Computed values

| crystal | space group | functional | result |
|---|---|---|---|
| Ti3Mn2Pt | P4/mmm | DFT (r2SCAN) | resistivity times mean free path along worst axis 30.2 ×10⁻¹⁶ Ω m² |
| Cr2DySi2 | I4/mmm | DFT (r2SCAN) | resistivity times mean free path along worst axis 26.0 ×10⁻¹⁶ Ω m² |
| Pt6La2P3 | I4_1/amd | DFT (r2SCAN) | resistivity times mean free path along worst axis 146 ×10⁻¹⁶ Ω m² |
| V2TaSnO8 | Cmmm | r2SCAN+U | resistivity times mean free path along worst axis 237 ×10⁻¹⁶ Ω m²; spin polarisation of current 100 % |